Cleavage through a sheet of interstitial N in the (111) plane of Ir in Fm-3m (3.91 N per nm² or 1 per 4 primitive cells of the plane, neutral cell, cut between atomic planes 2.22 Å apart) was studied in r2SCAN+rVV10 on r2SCAN geometries (remark: not checked against measurements), where its E_seg per N atom (bulk → relaxed cleavage surface, negative values weaken cohesion) equals -3.02 eV, its relaxed (W_sep − W_sep,pure)/W_sep,pure equals -32.1 % and its energy per unit cross-sectional area to cleave into two relaxed surfaces equals 4.01 J/m².